Computed values

- HF2⁻ attack on a Zr(OH)3-OZr(OH)3 cluster representing ZrO2 with Zr–O bond rupture in aqueous medium, without additional explicit water molecules, etchant 1 mol L⁻¹, route in which the metal binds the incoming group first: ωB97M-V/SMD//B3LYP-D4 (remark: this method missed its lab check; includes the metal's uptake of water; the metal may hold too few waters; with so few waters the separated reactants lie too high, so the etchant seems too reactive; forms with a further bridge, which can be much lower, were left out) Gibbs energy of the third intermediate relative to the separated reactants (with the bond whole and a new group other than water on the metal, 25 °C) -103.5 kJ/mol, Gibbs energy of the fourth transition state relative to the separated reactants (Zr-O breaks, 25 °C) -52.9 kJ/mol, Gibbs energy of the product complex relative to the separated reactants (25 °C) -65.4 kJ/mol
- bulk diffusion of C in fcc Cu: r2SCAN (remark: this method missed its lab check) migration barrier of the interstitial C 1.16 eV
- first intermediate (INT1) of the F⁻-induced Si-Si bond cleavage in Si(SiH3)(OH)2-SiH3 (silicon cluster model) in water, 4 further explicit waters, etchant at 1 mol/L, associative path; at this point: adduct: B3LYP-D4/C-PCM Si-Si distance (bond to the leaving group) 2.356 Å, Si-F distance (new bond) 1.893 Å, angle between the new bond and the bond to the leaving group 84 degrees
- vacuum-separated ZrO2 (101) slab containing 6 cation planes and constructed from the tetragonal structure (space group P42/nmc), indexing cell: 3.6 × 3.6 × 5.2 Å, surfaces: bare, defects per 45 Å² cell: 1 Ba_Zr and 1 V_O, dopant position: second cation layer: one-shot HSE06 on r2SCAN+rVV10 orbitals and geometries (remark: the same calculation in r2SCAN+rVV10 missed its lab check; includes the doped film's leaving its phase with the dopants in the middle) segregation energy from the film's middle (negative if favorable) -0.324 eV per Ba
- amorphous SiO_x (x = 1.75) in a supercell of composition Si40O70, reaction Si-Si + HCl → Si-Cl + H-Si of one molecule with one Si-Si bond, for cleavage of one 2.35 Å bond chosen for its low TS energy, with attack on Si bound to 3 O and 1 Si, the leaving-group Si joined to 3 O and 1 Si at 102°, 103° and 132° to the cleaved bond: r2SCAN on r2SCAN+rVV10 geometries (remark: barely checked against measurements; the glass is a bond-switching model; probably about 0.2 eV too low, to judge by coupled cluster on molecules; the highest of 2 saddles) transition-state energy (relative to the free gas and the empty glass) 1.23 eV, activation barrier (from the molecule's lowest state beside the bond) 1.31 eV
- [TiF(OH)4]¹⁻/²⁻ couple in aqueous solution: PBE0-D3(BJ)/SMD//B3LYP-D4 with no outer waters and a literature proton hydration energy (remark: the same calculation in ωB97M-V/SMD missed its lab check; the method's mean absolute error on like measurements is 0.38 V) standard reduction potential vs SHE -1.73 V
- hydrogenated amorphous silicon, with 10% H (modelled as H12Si108), reaction Si-H + CH3OH → Si-OCH3 + H2 of one molecule with one Si-H bond, at one 1.49 Å bond picked as typical, with the attacked Si bonded to 1 H and 3 Si, and the leaving H to 1 Si: PBE0-D3(BJ) on r2SCAN+rVV10 geometries (remark: barely checked against measurements; a learned potential made the glass; probably about 0.2 eV too low, to judge by coupled cluster on molecules) activation barrier (from the molecule's lowest state beside the bond) 2.27 eV
- vacuum-separated Hf0.5Zr0.5O2 (111) slab containing 6 cation planes and constructed from the non-centrosymmetric orthorhombic structure (space group Pca2_1), polar axis c, Hf and Zr in alternate planes, with 1 × (OH⁻ added on the positive face and H⁺ added on the negative face), doped with 2 N for O and 1 O vacancy per 45 Å² cell, dopants in the middle layers: r2SCAN+rVV10 (remark: not checked against measurements) mean change on doping in the bond vectors of cation layer 1 (counted from the polarization's positive face) 0.03 Å, mean change on doping in the bond vectors of cation layer 2 (counted from the polarization's positive face) 0.14 Å, mean change on doping in the bond vectors of cation layer 3 (counted from the polarization's positive face) 0.59 Å, mean change on doping in the bond vectors of cation layer 4 (counted from the polarization's positive face) 0.31 Å, mean change on doping in the bond vectors of cation layer 5 (counted from the polarization's positive face) 0.07 Å, mean change on doping in the bond vectors of cation layer 6 (counted from the polarization's positive face) 0.01 Å
- alpha-quartz GeO2 (P3121, no. 152), oxygen-site vacancy, N↑ − N↓ equivalent to 1 μB at q = +1 and 0 μB at q = 0, higher-lying local minimum at q = 0: HSE06 + one-dimensional multiphonon theory (remark: one charge is never the lowest (negative U); near or past the s-wave limit, so it only shows fast capture; such values missed their lab check badly, and real capture can be far faster) direct multiphonon capture cross-section at 300 K (electron capture at charge +1) 2.5e-13 cm², direct multiphonon capture cross-section at 150 K (electron capture at charge +1) 2.5e-13 cm², direct multiphonon capture cross-section at 450 K (electron capture at charge +1) 2.7e-13 cm², direct multiphonon capture coefficient at 300 K (electron capture at charge +1) 4.5e-06 cm³/s, activation energy of the capture cross-section near 300 K (electron capture at charge +1) 0.00 eV
- amorphous In-Zn oxide (In:Zn = 5:1), O atom (bonded to 3 In at 2.05 to 2.16 Å), defect-free, quenched sample 5: HSE06 on r2SCAN geometries (remark: such values missed their lab check; a learned potential made the glass) quadrupole coupling C_Q of ¹⁷O 4.02 MHz
- In_5/m-HfO2(-111) with 2.3 terminal OH/nm² and 2.3 bridging OH/nm², most stable configuration found, no reaction with the surface: r2SCAN+rVV10 (remark: this method missed its lab check) binding energy per atom against isolated adatoms (positive if bound) 0.35 eV, energy to detach one atom as an isolated adatom 0.76 eV, binding energy per atom against free atoms (positive if bound) 1.96 eV, energy to split into adsorbed clusters of 3 and 2 atoms 0.88 eV
- gaseous SnCp(OH), name: (cyclopentadienyl)(hydroxo)tin: G0W0@ωB97X-D3(BJ)//ωB97X-D3(BJ) (remark: not checked against measurements) binding energy of occupied level 14 (counted from the highest, with levels of like energy grouped) 29.3 eV
- the reaction CO* → C* + O* on Al-terminated Ni2Al3(10-11): rev-vdW-DF2 (remark: this method missed its lab check) activation barrier from the adsorbed reactant 0.53 eV, energy of the transition state relative to the gas-phase reactant -0.87 eV
- clean Ni(111), ordered monolayer of the thiol C11H25NS (R-SH → RS* + ½ H2, R = 11-aminoundecyl), coverage 5.5 molecules nm⁻², 2 per surface cell: rev-vdW-DF2 number of gauche bonds in the tails 0 per cell, mean number of bonds to the surface 3 per molecule, mean bond length from the molecule's S to the surface's Ni 2.28 Å
- silicon vacancy close to the Si(001)/Si2N2O interface, in the silicon, 3.5 Å away from interface 1: r2SCAN (remark: one site in one model; one charge is only metastable; the same calculation in HSE06 missed its lab check) transition level above valence band of Si (-2/-3) 1.14 eV
- amorphous InGaZnO4, O atom (neighbours Ga at 1.85 Å (which has 3 O), Zn at 1.87 Å (4 O), In at 2.05 Å (5 O); 3.52 Å from the defect) at an O vacancy holding one H (charge -1; as H on metal; the missing O was bonded to 1 In, 2 Ga and 1 Zn; nearest metals Zn at 1.9 Å, Ga at 1.9 Å, In at 2.5 Å, Ga at 2.9 Å and Ga at 3.1 Å): HSE06 ΔSCF on r2SCAN geometries (remark: not checked against measurements; a learned potential made the glass; it may ionize in a larger cell; metals trap two of the electrons, and in HSE06 such forms are almost never as stable as charge +1; includes a lasting rearrangement of the glass; without the cell's charged background, about 0.2 eV higher per unit of positive charge) core-level O 1s binding-energy shift (relative to its element's mean in the defect-free film) -0.56 eV
- H/4H-SiC(0001) at a coverage of one H on every surface Si site, etch step (*C)Si(OH)3 + H2O(g) + H2O(g) → *CH + H2O(g) + Si(OH)4(g) (H2O breaking the last Si-C back bond, with a second H2O as the proton's relay; once the site has reacted with 2 H2O), supercell cross-section 0.98 nm²: HSE06-D3(BJ)//r2SCAN+rVV10 (remark: r2SCAN+rVV10 missed its lab check on barriers; may include the relief of strain in an etched pit; on the hexagonally stacked one of this polytype's two terraces; other bonds change too) reverse barrier (from the adsorbed products) 5.06 eV
- beta-Ga2O3 (C2/m, no. 12), complex formed by an oxygen-site vacancy and substitutional carbon on the oxygen site, first O site 3-coordinate by Ga, mean 1.91 Å, second O site 4-coordinate by Ga, mean 2.01 Å, spin-only moments 1 μB (charge +1) and 0 μB (charge 0), charge 0 in a higher-lying local minimum: r2SCAN (remark: one charge is never the lowest (negative U); a lower electronic state was found; the host also self-traps holes; such barriers missed their lab check, and real ones can be far lower) Marcus capture barrier (hole capture at charge 0) 0.63 eV
- the gas-phase dissociation CoCp(C2Me2)(CO) → CoCp(CO) + MeC≡CMe, C2Me2: 2-butyne: ωB97M-V//ωB97X-D3(BJ) (remark: not checked against measurements) bond dissociation energy at 0 K 0.72 eV
- diffusion of the O interstitial or interstitialcy along the Σ3 (112)[1-10] symmetric tilt grain boundary in rock-salt TiN: RPBE (remark: not checked against measurements) segregation energy from the same defect in bulk TiN (negative if bound) -5.16 eV
- an O vacancy with added NH near the interface of nitrided SiO2 on the polar faces of 4H-SiC, 0.9 Å into the amorphous SiO2 from interface 1, the Si face, (0001), of 4H-SiC against nitrided SiO2: HISS (remark: one site in one model; a metastable level in HSE06; the passivant doesn't stay bonded at the defect; includes a wider rearrangement of the stack; its rebonding leaves an atom further out short of a bond; the same calculation in HSE06 missed its lab check) transition level above valence band of 4H-SiC (+2/+1) 1.26 eV, transition level above valence band of 4H-SiC (+1/0) 1.14 eV
- (V_O + S) complex near the SiO2/Si0.75Ge0.25(001) interface with Si0.75Ge0.25 coherently strained to Si, located in Si0.75Ge0.25, interface 1 at a distance of 0.3 Å: HISS (remark: one site in one model; not checked against measurements) passivation reaction energy (negative if exothermic) exchanging atoms with orthorhombic S8 (Fermi level at mid-gap of Si0.75Ge0.25) -2.15 eV, passivation reaction energy (negative if exothermic) from H2S, releasing H2 (Fermi level at mid-gap of Si0.75Ge0.25) -1.65 eV
- alpha-quartz SiO2, complex formed by an oxygen-site vacancy and substitutional carbon on the oxygen site, μ_tot(q = +2) = 0 μB, μ_tot(q = +1) = 1 μB: r2SCAN (remark: an unsure charge correction; such energies were too low in their lab check) vertical emission energy if radiative (electron capture at charge +2) 5.17 eV, vertical photoionization energy (hole release from charge +2) 1.44 eV
- O_i point defect near the interface of a-Al2O3 on a-InGa3Zn2O8, a-Al2O3, 0.2 Å from interface 1, neighbours 1 Ga + 1 O at q = +1, 2 Ga + 1 Zn at q = -2: TASK (remark: one site in one model; the same calculation in HSE06 missed its lab check) transition level above valence band of amorphous InGa3Zn2O8 (+1/0) 0.93 eV
- Si2Cl6 adsorbed on the mixed cobalt/silicon-terminated (100) face of CoSi already carrying 20.5 cobalt adatoms per square nanometer, cell cross-section 1.17 nm^2: r2SCAN+rVV10//rev-vdW-DF2 (remark: the same calculation in rev-vdW-DF2 missed its lab check on clean surfaces; the energy of spin polarization is rev-vdW-DF2's; it may split as it lands; the slab's lower magnetic state isn't used) adsorption energy (negative if bound) -1.44 eV
- diamond (C), substitutional palladium dopant, μ_tot(q = +2) = 0 μB, μ_tot(q = +1) = 1 μB: DD-r2SCAN (remark: such values missed their lab check) relaxation energy (charge +2, from the geometry of charge +1) 0.28 eV, Huang Rhys factor (charge +2, from the geometry of charge +1) 7.6, effective phonon energy (charge +2, along the +2/+1 configuration coordinate) 37 meV, relaxation energy (charge +1, from the geometry of charge +2) 0.28 eV, Huang Rhys factor (charge +1, from the geometry of charge +2) 7.6, effective phonon energy (charge +1, along the +2/+1 configuration coordinate) 37 meV
- hydroxylated bixbyite In2O3(111), with 3.4 bridging OH per nm², C atom (in C4H12NSi; bonded to 3 H and C; one of 2 alike) of the adsorbed product of the step O-H* + SiH2(NEt2)2 → O-SiH2(NEt2)* + HNEt2, coverage 0.56 per nm²: PBEsol ΔSCF on r2SCAN+rVV10 geometries (remark: its lab check passed, but had no case like this; the product may have lower forms) core-level C 1s binding energy (from the vacuum level of the adsorbate-free surface, calibrated to one measured line) 289.08 eV
- beta-Si3N4, complex formed by substitutional carbon on the silicon site and substitutional carbon on the silicon site, N↑ − N↓ equivalent to 0 μB at q = -2 and 1 μB at q = -3, higher-lying local minimum at q = -2: r2SCAN (remark: it has rearranged away from the named sites; one charge is never the lowest (negative U); one vibration describes it poorly; such values missed their lab check) Huang Rhys factor (charge -2, from the geometry of charge -3) 20, effective phonon energy (charge -2, along the -2/-3 configuration coordinate) 57 meV, Huang Rhys factor (charge -3, from the geometry of charge -2) 39, effective phonon energy (charge -3, along the -2/-3 configuration coordinate) 57 meV, emission width at 0 K (hole capture at charge -3) 0.42 eV
- Mo(PF3)6 (g) + 12 NH3 (g) = Mo (s) + 6 N2 (g) + 6 PH3 (g) + 18 HF (g): RPBE//rev-vdW-DF2 (remark: this method missed its lab check, putting depositions too far uphill) reaction free energy with each gas at 1 bar (300 °C) 0.43 eV
- AlI3/NiAl(110) adsorption system (Al/Ni-terminated, 3.2 PF3/nm² preadsorbed), cell cross-section 0.94 nm^2: RPBE//rev-vdW-DF2 (remark: the same calculation in rev-vdW-DF2 missed its lab check on clean surfaces; it may split as it lands) adsorption energy (negative if bound) 0.80 eV, change in adsorption energy from the clean surface (positive if weaker) 1.63 eV
- a bilayer of GaSe-type Ga2SSe (S-Ga-Ga-Se from the bottom) on GaSe-type Ga2SSe (Se-Ga-Ga-S from the bottom) in AbbA AccA stacking, sites lettered from the bottom, anions in capitals: rev-vdW-DF2 (remark: not checked against measurements; sensitive to the choice of valence shells) energy relative to AbbA BaaB stacking 66.58 meV per unit cell, interlayer spacing between the facing atomic planes 3.752 Å
- complex formation step C3H4N2 + [Rh(H2O)6]³⁺ ⇌ [Rh(C3H4N2)(H2O)5]³⁺ + H2O in aqueous medium, ligand, in any protonation state: imidazole: PBE0-D3(BJ)/SMD//B3LYP-D4 with 12 explicit outer waters (remark: the same calculation in ωB97M-V/SMD missed its lab check; the method's mean absolute error on like measurements is 3.3 log units) log10 of the binding constant at 25 °C 12.3